With Meep, on PBEsol, we obtain for Ti<sub>7</sub>Sn<sub>3</sub>H<sub>2</sub> (Cmmm) (gap: HSE06, wavelength: 193, period: 100, width: 30, height: 150) a wire-grid PER at 193 nm of 21.5 dB and a transmittance of the wire-grid polariser at a wavelength of 193 nm of 31 %.
Calculations on GdZn (Pm-3m) with PBEsol yield an average phonon-limited current spin polarization of -44 %, a phonon-limited current spin polarization P, maximized over direction of 44 %, an abs(mean current spin polarization), e–ph scattering only of 44 % and an electron-phonon resistivity at room temperature along the direction of highest conductivity of 31.01 μΩ·cm.